trigonal Al3Ga3Sb2As4 [P3m1]
functional: PET-OMAD-S (machine-learned potential)
remark: doubtful: the cell and its end members may not have kept one structure
enthalpy of mixing ΔH_mix from the P3m1 end members Ga3SbAs2 and Al3SbAs2: 2.606 meV per atom